Computed values

N DB with two Si back bonds near the Si3N4/GaN interfaces on the polar faces, 2.7 Å into the amorphous Si3N4 from interface 1, the Ga face, (0001), of GaN against Si3N4, total charge 0, reaction: N-H + H′2 → N-H′ + HH′; r2SCAN+rVV10 (remark: one path at one site in one model; only one step of a longer route, starting from an intermediate; not checked against measurements); initial-state energy relative to the isolated neutral passivated site and gas-phase H2: 0.70 eV